Computed values

CrLaSi<sub>2</sub> in Cmcm, no. 63
functional: HSE12s
remark: not the ground state
calculated band gap: 0.0 eV

SrCaPbSnO6 in Pc
functional: HSE06 hybrid DFT
volume: 13 Å³/atom